Computed values

Na2ZnSiSe4 (I-4) | HISS | calculated VBM–CBM gap: 3.7 eV
(110) GaIr2Ni5 surface (Fmmm), 6.3 Å film | HSE12s | calculated VBM–CBM gap: 0.0 eV